Simulation summary

compound  system  theory  remark  W–Be nearest-neighbour bond length for charge 0 [Å]  W–Be nearest-neighbour bond length for charge -2 [Å]  W–Be nearest-neighbour bond length for charge -4 [Å]
wurtzite BeO  W_i defect  r2SCAN meta-GGA  this charge state isn't settled  2.08  2.07  1.99